First-principles data

Crystal, Space group, Case, Theory, Remark, Result
GaIn6Mg5(001) surface, "Immm, #71", slab thickness = 6.7 Å, N12, -, work function φ 3.7 eV
Ca2NiZn7, C222, -, HISS, doubtful, electronic density of states near the Fermi level (within about 0.4 eV) 0.324 states/eV per atom
AuMgPdZn, -, "thin film exposing the (110) face, t ≈ 13 Å, outermost Au atoms replaced with Ag", BEEF-vdW, -, work function φ 4.4 eV
Sr2AlGeP, P21/m, -, PBEsol, -, Debye temperature derived from elastic moduli 263.1 K
AlC2CsO6, "R-3, #148", -, r2SCAN, -, calculated maximum bandgap in the neighbourhood of the Fermi energy 5.223 eV; calculated HOMO-LUMO gap 5.223 eV
AgGaMg2Se4, "I-42m, #121", -, HSE06, -, volume 26 Å^3/atom
Br2Ca3ClP, "P4/mmm, #123", -, LDA, -, formation energy -2.1 eV per atom
CuNiZr4, "I422, #97", "Ta(Zr), site fraction 1/16", LDA, doubtful: it includes the strain energy of another functional's geometry, substitutional energy 0.4 eV
Au2Ca2Zn(100) surface, "P4/mbm, #127", slab thickness = 11.0 Å, PBEsol, -, work function φ 2.9 eV
TiSnPt2Se8, Cm, "sheet, 3 layers", optB88-vdW, doubtful: the reference from which the result counts may be unsound, VBM depth below vacuum 5.6 eV
Ba2F4O3W, "Cc, #9", "H(F) (site 3 of 4), site fraction 1/16", HSE06, -, calculated maximum bandgap in the neighbourhood of the Fermi energy 2.889 eV; calculated HOMO-LUMO gap 2.889 eV
Au7Ni, "Fm-3m, #225", "V(Au)^× (next to 12 Au), 32-atom cell, Ni-rich growth conditions", r2SCAN, -, E_form 0.4 eV
AuCl4K5, "C2/m, #12", -, HISS, -, calculated maximum bandgap in the neighbourhood of the Fermi energy 3.999 eV; calculated HOMO-LUMO gap 3.999 eV
Pd8Al, I4/mmm, -, MGGAC, -, electronic density of states near the Fermi level (within about 0.4 eV) 0.960 states/eV per atom
V2Si2O7, C2/m, -, r2SCAN0, doubtful, calculated maximum bandgap in the neighbourhood of the Fermi energy 4.152 eV
Te2Ti6Zn, "P-62m, #189", "V(Ti)^× (11-fold site), cell size N_atoms = 27", r2SCAN, -, electronic density of states near the Fermi level (within about 0.4 eV) 0.744 states/eV per atom